DFT results

BaFe2PAs (I4mm), (100) surface, 3.8 Å film
functional: GGA-PBEsol
E_vac − E_F: 4.3 eV

Mg3ZnO4(110) slab (P4/mmm, no. 123), 6.4 Å film
functional: GGA-PBE
CBM depth below vacuum: 2.6 eV

ScNbC2 (R-3m), neutral Sc-on-Nb antisite, 28-atom cell
functional: r²SCAN
D(E) averaged from about 0.4 eV below to about 0.4 eV above E_F: 0.220 states/eV per atom

AlIn3Se4 (P1, no. 1)
functional: PBE0@PBE
calculated direct band gap: 2.817 eV